Computed values

Formula  Symmetry  Case  lab value  Theory  Remark  Result
hexagonal Ti6MgS2  P-62m  -  -  PBEsol  -  calculated band gap E_g 0.0 eV
monoclinic Ni2AgCu5  C2/m  -  -  HISS  -  DOS near E_F (about ±0.2 eV) 0.211 states/eV per atom; degree of spin polarisation around E_F -11.17 %; max. atomic spin moment m_s 0.953 Bohr magnetons
hexagonal InN  -  -  band gap 0.7 eV (300 K, direct)  HSE06  -  calculated E_g (direct) 0.506 eV
orthorhombic Pb2CdSnTe4  Imma  Imma-type order, 46% pairs of dissimilar atoms  -  BEEF-vdW  doubtful: it includes the strain energy of another functional's geometry  E_form -0.3 eV/atom